DFT results

the B20 PtAl (001) surface (7.3 Å film) was studied in r²SCAN, where its density of states within about 0.2 eV of the Fermi level equals 0.320 states/eV per atom.